* SF<sub>6</sub> on O-precovered Mo(110) (half monolayer, threefold hollows, 2×1 periodicity), coverage 0.89 per nm², intact: r²SCAN+rVV10 (remark: at best metastable, as a reacted form is lower in r2SCAN+rVV10) shortest nonbonded distance from adsorbate F to surface Mo 3.21 Å, largest change in S-F bond length on adsorption 0.014 Å